Simulation summary

## trigonal LaYO₃ (#156), neutral Y on the La site (Y_{La}), under +2% of biaxial strain in the (0001) plane, 30-atom cell, from the pure elements
r2SCAN results
remark: doubtful: it includes the strain energy of another functional's geometry
defect formation enthalpy ΔHf: -0.38 eV

## GeSb2Te4 (R-3m), neutral Ge-on-Sb antisite, 28-atom cell, from the pure elements
PET-OMat-S (machine-learned potential) results
defect formation enthalpy ΔHf: 0.04 eV